Computed values

| Formula | Symmetry | Case | Method | Remark | Result |
|---|---|---|---|---|---|
| KrF3 | P21/c | - | rSCAN | doubtful | hole effective mass (harmonic mean over directions) 6.310 m_0 |
| MoSrO4 | I41/amd | - | GGA-PBEsol | doubtful: two programs disagree under PBEsol | hole effective mass (harmonic mean over directions) 9.152 m_0 |
| Bi6TeO12 | R-3 | - | DFT-LDA | - | hole effective mass (harmonic mean over directions) 1.320 m_0 |
| C14H14Cl2HgN2O | P-1 | - | HSE06+D3 | doubtful | hole effective mass (harmonic mean over directions) 2.821 m_0 |
| CI3F3Ge | C2/m | - | r2SCAN+D3(BJ) | - | hole effective mass (harmonic mean over directions) 2.390 m_0 |
| WMnCaO6 | P312 | - | vdW-DF-C09 | - | hole effective mass (harmonic mean over directions) 1.883 m_0; largest local spin magnetic moment μ_spin 2.676 μ_B |
| In2Ag2S3Te | C2 | - | GGA-PBEsol | doubtful: the gap is so narrow that the bands may be inverted | hole effective mass (harmonic mean over directions) 0.115 m_0 |
| Cu4SiGeS6 | P1 | - | r²SCAN | - | hole effective mass (harmonic mean over directions) 0.504 m_0 |
| ZnCd2MgTe4 | R3m | - | GGA-PBEsol | - | hole effective mass (harmonic mean over directions) 0.218 m_0 |
| CdNaBr3 | R-3 | - | GGA-PBEsol | doubtful | hole effective mass (harmonic mean over directions) 1.448 m_0 |
| C6H16I2N2Pd | C2/c | 1 GPa | r2SCAN-L | doubtful | hole effective mass (harmonic mean over directions) 2.226 m_0 |
| tetragonal Ti3Bi4O12 | - | - | r2SCAN+D3(BJ) | - | hole effective mass (harmonic mean over directions) 1.506 m_0 |